tetragonal zircon BVO (100) in No. 141, t_film = 7.3 Å
functional: r2SCAN
ionization potential: 7.7 eV

HgI4SnTl2 (010) in No. 12, t_film = 11.6 Å
functional: HSE06
ionization potential: 5.7 eV

Li2PdI6, Mg substituting for Li in a sheet, 1 in 8
functional: HISS
ionization potential: 6.0 eV

ordered CdS0.2Se0.8 (100) in No. 82, t_film = 9.5 Å
functional: HISS
ionization potential: 6.5 eV

Cl6RbV (010) in No. 12, t_film = 6.9 Å
functional: PBEsol
ionization potential: 7.1 eV

bismuth oxysulfide (100) in No. 58, t_film = 3.8 Å
functional: r2SCAN+rVV10
ionization potential: 5.1 eV

MgPb2Sn2S5 in R3m, (11-20) surface, 4.0 Å film
functional: r2SCAN+SOC
ionization potential: 5.1 eV

CsScCdBr6 in P312, (11-20) surface, 10.5 Å film
functional: PBEsol
ionization potential: 6.8 eV

Ga5P3As2 in Imm2, (010) surface, 9.8 Å film
functional: PBEsol
ionization potential: 5.2 eV

H4NI in P4/nmm, sheet, 2 layers
functional: r2SCAN+D3(BJ)
ionization potential: 6.9 eV

MgLa2NbO6 in R-3, (11-20) surface, 11.4 Å film
functional: r2SCAN
ionization potential: 3.4 eV

Mo2Se3Te3W, neutral selenium antisite on the tellurium site (next to 2 Mo and 1 W) in a sheet, 27-atom supercell
functional: r2SCAN+rVV10
remark: doubtful
ionization potential: 5.1 eV